DFT results

formula  symmetry  case  functional  result  experiment
LuScMn2Ru2Si4  C222  -  optPBE-vdW  density of states within about 0.4 eV of the Fermi level 0.517 states/eV per atom; spin polarisation near the Fermi level -8.66 %; largest spin moment on one atom 2.533 μB  -
TaNbS4  P3m1  superlattice, 2/2 stacking  rVV10  density of states within about 0.4 eV of the Fermi level 0.578 states/eV per atom; shear modulus (Hill average) 32.64 GPa; Young's modulus (Hill average) 80.97 GPa; highest zone-centre vibration of the computed cell 389.0 cm⁻¹; Poisson's ratio (Hill average) 0.240  -
VZnAlGa  Pmm2  superlattice, 2/2 stacking  r2SCAN  density of states within about 0.4 eV of the Fermi level 0.526 states/eV per atom  -
L12 MnNi3  -  -  LDA  density of states within about 0.4 eV of the Fermi level 1.188 states/eV per atom; spin polarisation near the Fermi level 31.46 %; largest spin moment on one atom 2.783 μB; magnetocrystalline anisotropy (positive for an easy axis) 0.000 meV/atom; magnetocrystalline anisotropy per volume (positive for an easy axis) 0.000 MJ/m³; orbital moment of the most magnetic element 0.034 μB  ordered moment 3.18 μB (powder, for Mn, ordered, W = 0.905, neutron diffraction), magnetic anisotropy constant 0.03 MJ/m³ (L1_2)
Hf3Zr3CN  P3  1 + 1 superlattice  r2SCAN+rVV10  density of states within about 0.4 eV of the Fermi level 0.668 states/eV per atom  -
Ti2MoCo  P4/mmm  -  LDA  density of states within about 0.4 eV of the Fermi level 0.943 states/eV per atom; largest spin moment on one atom 0.000 μB  -
Cr4Ga  I4/m  -  r2SCAN+rVV10  density of states within about 0.4 eV of the Fermi level 0.631 states/eV per atom  -
MoWPt4Pd4  P21/m  superlattice, 2/2 stacking  GAM  density of states within about 0.4 eV of the Fermi level 0.787 states/eV per atom  -